Calculated properties

crystal, case, functional, remark, ⁶⁷Zn quadrupolar coupling constant C_Q [MHz], ηQ
a-InGaZnO₄ (cooling rate 3 K/ps), "Zn atom (bonded to 4 O; 2.91 Å from the defect) at interstitial H (charge +1; as a hydroxyl; nearest metals Zn at 2.4 Å, In at 2.6 Å, In at 2.7 Å, Zn at 2.9 Å and Zn at 3.0 Å)", r2SCAN, "such values missed their lab check; a learned potential made the glass; the sign means little, as η is near 1", 11.3, 0.98
amorphous In-Ga-Zn oxide (In:Ga:Zn = 1:1:2), "Zn atom (bonded to 4 O; 2.48 Å from the defect) at interstitial H (charge -1; as a hydroxyl; nearest metals Ga at 2.3 Å, Zn at 2.4 Å, Zn at 2.5 Å, Zn at 2.5 Å and In at 3.1 Å)", r2SCAN, "such values missed their lab check; a learned potential made the glass; it may ionize in a larger cell; metals trap two of the electrons, and in HSE06 such forms are almost never as stable as charge +1", -24.9, 0.76